DFT results

InGaZnO$_4$ in the amorphous state, In atom (bonded to 6 O; 3.20 Å from the defect) at interstitial H (charge -1; as H on metal; nearest metals Ga at 1.6 Å, In at 2.5 Å, In at 2.8 Å, In at 3.1 Å and Ga at 3.2 Å) by DFT-r2SCAN (remark: not checked against measurements; a learned potential made the glass; usually not the lowest form at this charge; without the cell's charged background, about 0.2 eV higher per unit of positive charge; with the core hole its sign may differ) => ΔE$_B$(In 1s, initial state) with respect to the pristine-film In average -0.05 eV, initial-state In 1s core-level binding energy shift relative to the same atom in the defect-free structure -0.08 eV